Simulation summary

1. TaC in Fm-3m, randomly placed Ru atoms on Ta sites, 12.0 per 100 lattice sites, or 24% of the Ta sites: PBEsol typical Ru–Ru nearest-neighbor distance 3.24 Å, typical d_NN(Ru→Ta) 2.88 Å, typical d_NN(Ru→C) 2.09 Å, typical Ta–Ta nearest-neighbor distance 3.06 Å, typical d_NN(Ta→C) 2.16 Å, typical C–C nearest-neighbor distance 3.04 Å
2. RuSi in amorphous form, generated by melt quenching: PBEsol (remark: a learned potential made the glass) typical Ru–Ru nearest-neighbor distance 2.78 Å, Ru-to-closest-Si separation (typ.) 2.35 Å, typical Si–Si nearest-neighbor distance 2.56 Å
3. Ru2Al3 in I4/mmm, randomly placed Al atoms on Ru sites, 6.0 per 100 lattice sites, or 15% of the Ru sites: PBEsol typical Ru–Ru nearest-neighbor distance 3.06 Å, typical d_NN(Ru→Al) 2.51 Å, typical Al–Al nearest-neighbor distance 2.66 Å